When thermal ALD of CoSi2 on Co/Si-terminated CoSi2(110) from CoH(PF3)4, then SiH3N(CH3)2 (doses: 10 Pa for 2 s then 100 Pa for 10 s, with 5 s purges) is calculated with a mean-field microkinetic model on optB88-vdW//rev-vdW-DF2 (worse than guessing on published processes) (remark: this model missed its lab check; growth from the precursor alone may be false; some by-products' volatility is assumed; saturation is unsure, as dense layers rebuild the surface; no growth of CoSi2, with solid C favoured; that may be false, as this functional puts deposition too far uphill), the net Co growth per cycle (100 °C) is 0.00 atoms/nm², the net Si growth per cycle (100 °C) is 0.00 atoms/nm², the net Co growth per cycle (200 °C) is 0.00 atoms/nm², the net Si growth per cycle (200 °C) is 0.00 atoms/nm², the net Co growth per cycle (300 °C) is 0.00 atoms/nm² and the net Si growth per cycle (300 °C) is 0.00 atoms/nm².